tetragonal ordered Mn3Si0.5Ge0.5C [I-42m, #121] by BEEF-vdW -> net moment 1.2 μB/atom
tetragonal Au2CoSn [P4/mmm, #123] by DFT (r2SCAN) -> net moment 0.5 μB/atom